Calculated properties

According to r2SCAN meta-GGA, the (100) surface of TaNbC2 [P4/nmm] (7.9 Å film) has a surface energy γ of 3.38 J/m^2.